Computed values

We ran revPBE on NaBiF2Cl2 (P4mm, no. 99) and found that its theoretical largest eigenvalue gap in the neighborhood of the Fermi level is 2.832 eV and its theoretical E_LUMO − E_HOMO is 2.832 eV.
In experiments on undoped AlN (wurtzite, P63mc), the band gap is 6.28 eV (300 K). We ran r2SCANh on lead incorporated on the aluminum sublattice (Pb(Al)) in AlN (under +1% of biaxial strain in the (0001) plane, 6.25% Pb) and found that its theoretical largest eigenvalue gap in the neighborhood of the Fermi level is 2.330 eV, its theoretical E_LUMO − E_HOMO is 1.004 eV, its total magnetic moment per cell is 0.999 μB and its maximum atom-resolved spin moment is 0.190 μB.
When In4AlSb5 (Cm) is calculated with r2SCAN+rVV10, the theoretical largest eigenvalue gap in the neighborhood of the Fermi level is 0.386 eV and the theoretical E_LUMO − E_HOMO is 0.386 eV.
Experiment gives undoped BN (cubic, F-43m) a band gap of 6.4 eV. When Al substituting for B in BN (F-43m) (1 in 27) is calculated with r2SCAN+rVV10, the theoretical largest eigenvalue gap in the neighborhood of the Fermi level is 4.793 eV and the theoretical E_LUMO − E_HOMO is 4.793 eV.
We ran rev-vdW-DF2 on TaNbO5 (Pm) (under +2.4% of biaxial strain in the (001) plane (on the ordered crystal's own axes)) and found that its theoretical largest eigenvalue gap in the neighborhood of the Fermi level is 1.440 eV and its theoretical E_LUMO − E_HOMO is 1.440 eV.
We ran r2SCAN0 on a neutral aluminum-on-gallium antisite defect (Al(Ga)) (next to 4 As) in Ga2Al3As3Sb2 (P1, no. 1) (30-atom cell) and found that its theoretical largest eigenvalue gap in the neighborhood of the Fermi level is 2.122 eV and its theoretical E_LUMO − E_HOMO is 2.122 eV.
We ran HSE on Zr3TiO8 (I-42m, no. 121) and found that its theoretical largest eigenvalue gap in the neighborhood of the Fermi level is 5.064 eV and its theoretical E_LUMO − E_HOMO is 5.064 eV.
As measured, undoped SiC (6H, P63mc) has a band gap of 3.02 eV (indirect). When nitrogen incorporated on the carbon sublattice (N(C)) (site 2 of 3) in moissanite-6H (SiC) (1 in 24) is calculated with HSE, the theoretical largest eigenvalue gap in the neighborhood of the Fermi level is 2.085 eV and the theoretical E_LUMO − E_HOMO is 0.000 eV.
We ran PBE+D3(BJ) on a neutral sulfur vacancy defect (Vac(S)) in CsLaS2 (R-3m, no. 166) (under +2% of biaxial strain in the (0001) plane (on the ordered crystal's own axes), 28-atom cell) (remark: doubtful: the moment doesn't fit the electron count, so bands are partly filled on this k-mesh) and found that its theoretical largest eigenvalue gap in the neighborhood of the Fermi level is 2.150 eV and its theoretical E_LUMO − E_HOMO is 0.000 eV.
We ran HSE03 on copper incorporated on the zinc sublattice (Cu(Zn)) in cubic perovskite KZnF3 (Pm-3m, no. 221) (1 in 8) and found that its theoretical largest eigenvalue gap in the neighborhood of the Fermi level is 3.331 eV, its theoretical E_LUMO − E_HOMO is 0.000 eV, its total magnetic moment per cell is 1 μB and its maximum atom-resolved spin moment is 0.775 μB.
We ran LDA on oxygen incorporated on the nitrogen sublattice (O(N)) (site 5 of 6) in In3Ga2AlN6 (P3m1, no. 156) (1 in 24) and found that its theoretical largest eigenvalue gap in the neighborhood of the Fermi level is 0.208 eV and its theoretical E_LUMO − E_HOMO is 0.000 eV.
Experiment gives undoped BaSe (NaCl structure, Fm-3m) a band gap of 3.42 eV (2 K, indirect, X-Gamma). We ran HSE03 on a neutral Ba vacancy in BaSe (I4/mmm) (under -0.75% of biaxial strain in the (001) plane, 32-atom cell) and found that its theoretical largest eigenvalue gap in the neighborhood of the Fermi level is 2.408 eV, its theoretical E_LUMO − E_HOMO is 0.000 eV and its maximum atom-resolved spin moment is 0.162 μB.